formula; space group; theory; remark; surface energy [J m⁻²]
Si₃₉C₄₁ (001) surface; Pm; r2SCAN; may be polar; 3.69
YCuSb (0001) surface; P6₃/mmc; r2SCAN; -; 1.36